Computed values

[AM05] La2AgZn3 (Cm) (remark: doubtful: it includes the strain energy of another functional's geometry): formation energy = -0.27 eV/atom